Calculated properties

| formula | space group | functional | result |
|---|---|---|---|
| barium indium neptunium sulfide Ba2InNpS6 | P21/c | r2SCAN+rVV10 | magnitude of C_Q(In) 35.8 MHz; highest In NQR frequency 5.91 MHz |
| barium tetrafluoroborate | R-3m | r²SCAN | magnitude of C_Q(B) 0.160 MHz; highest B NQR frequency 0.080 MHz |
| lanthanum nickel nitride LaNiN3 | C2/m | r²SCAN | magnitude of C_Q(Ni) 42.0 MHz; highest Ni NQR frequency 22.3 MHz |
| La2Ni2GeP | P-6m2 | r²SCAN | magnitude of C_Q(Ge) 5.87 MHz; highest Ge NQR frequency 0.978 MHz; EFG tensor eigenvalue V_zz for P -2.75 ×10²¹ V/m²; phosphorus electric field gradient (EFG) asymmetry parameter 0.00 |
| MnAlSiO5 | Pnnm | r2SCAN+U | magnitude of C_Q(Al) 0.972 MHz; highest Al NQR frequency 0.258 MHz; EFG tensor eigenvalue V_zz for Si 2.47 ×10²¹ V/m²; silicon electric field gradient (EFG) asymmetry parameter 0.44 |
| Ti2Rh3Ge | Cmmm | r²SCAN | magnitude of C_Q(Ge) 17.9 MHz; highest Ge NQR frequency 2.95 MHz |
| Cs2Cu2CrS4 | P42/mcm | r²SCAN | magnitude of C_Q(Cu) 10.9 MHz; highest Cu NQR frequency 5.49 MHz; EFG tensor eigenvalue V_zz for Cr 0.99 ×10²¹ V/m²; chromium electric field gradient (EFG) asymmetry parameter 0.00; magnitude of C_Q(Cr) 3.59 MHz; highest Cr NQR frequency 1.80 MHz |
| potassium sodium tin iodide K3Na3SnI8 | R-3m | r2SCAN+rVV10 | magnitude of C_Q(Na) 0.171 MHz; highest Na NQR frequency 0.086 MHz; EFG tensor eigenvalue V_zz for Sn 0.46 ×10²¹ V/m²; tin electric field gradient (EFG) asymmetry parameter 0.00 |
| CaLa2Ag2Al7 intermetallic | R-3m | r²SCAN | magnitude of C_Q(La) 8.30 MHz; highest La NQR frequency 1.78 MHz; EFG tensor eigenvalue V_zz for Ag -4.54 ×10²¹ V/m²; silver electric field gradient (EFG) asymmetry parameter 0.00 |
| LaNiPtAl intermetallic | R3m | r²SCAN | magnitude of C_Q(Ni) 13.3 MHz; highest Ni NQR frequency 6.66 MHz; EFG tensor eigenvalue V_zz for Al 3.72 ×10²¹ V/m²; aluminum electric field gradient (EFG) asymmetry parameter 0.00; magnitude of C_Q(Al) 13.2 MHz; highest Al NQR frequency 3.96 MHz |
| Rb3VTe3Se | R3m | r2SCAN+rVV10 | magnitude of C_Q(V) 0.526 MHz; highest V NQR frequency 0.113 MHz; EFG tensor eigenvalue V_zz for Te 10.8 ×10²¹ V/m²; tellurium electric field gradient (EFG) asymmetry parameter 0.49; EFG tensor eigenvalue V_zz for Se 0.97 ×10²¹ V/m²; selenium electric field gradient (EFG) asymmetry parameter 0.00 |
| SrCaFeSnO6 | F-43m | r2SCAN+U | magnitude of C_Q(O) 6.68 MHz; highest O NQR frequency 2.00 MHz |